Calculated properties

- Ge1 In1 O7 Sc1 Si1 in P1, -1.2% equibiaxial strain in (001): r2SCANh calculated energy gap 4.98 eV
- wurtzite MgTe, at a pressure of 4 GPa: HSE06@PBE calculated energy gap 3.75 eV; vs measured: MgTe (β, wurtzite, P63mc) at ambient pressure: band gap = 3.49 eV (direct)
- Al3 As2 N1 in P3m1: PBE0 (remark: doubtful: the run may have ended in a false, metastable or unconverged electronic or spin state) calculated energy gap 0.39 eV
- C1 N3 Nb2 Ti2 in Pmmm: RPBE calculated energy gap 0.00 eV
- Y2Mn2O7 in Fd-3m, +1.5% biaxial strain in the (001) plane: PBEsol calculated energy gap 1.07 eV
- O4 Si1 Sn1 in P21: r2SCAN+D3(BJ) calculated energy gap 3.01 eV
- Cd1 S2 Te2 Zn3 in P-4m2: HSE06@PBE calculated energy gap 1.58 eV
- O2 Sn1, isolated sheet, in-plane uniaxial ε = +1%, ⊥ shortest lattice translation: HSE06 calculated energy gap 4.39 eV